| Crystal | Space group | Case | Functional | Remark | Result | experimental value |
|---|---|---|---|---|---|---|
| ZnO | F-43m | - | LDA | - | E_form -1.70 eV per atom | ZnO (P63mc): formation enthalpy -348.28 kJ/mol, or -1.8048 eV/atom (298.15 K) |
| MoPdTe4 | P-3m1 | at 2 GPa | LDA | - | density of states within about 0.2 eV of the Fermi energy 0.608 states/eV per atom | - |
| NbTaLi2O6 | P4/m | at 20 GPa | GW (G0W0 from PBE) | - | calculated lowest direct bandgap 3.300 eV | - |
| ordered In0.5Ga0.5Sb | C222 | - | SevenNet-0 (machine-learned potential) | without LO-TO splitting | highest Γ-point phonon frequency 109 1/cm | - |
| InKOSe | Pmm2 | - | PBEsol | - | density of states within about 0.2 eV of the Fermi energy 0.145 states/eV per atom | - |
| ordered Hf0.5Ti0.5S2 | P-3m1 | +2.4% uniaxial strain along [0001] | optB88-vdW | - | calculated lowest direct bandgap 0.534 eV | - |
| L10 CuNi | - | -0.5% uniaxial strain along [110] | MEAM (force field) | - | E_strained − E_unstrained 0.096 meV/atom; uniaxial stress (+ tensile, − compressive) -0.540 GPa | - |
| ordered AlP0.25As0.75 | Pmm2 | - | PET-MAD-S 1.6 (machine-learned potential) | - | VRH shear modulus G 41.74 GPa; E_Hill 104.5 GPa; Poisson's ratio (Hill) 0.252; estimated Vickers hardness (empirical correlation) 6.303 GPa; isotropic aggregate VP 6.102 km s⁻¹; speed of sound (shear waves, polycrystal) 3.512 km s⁻¹ | - |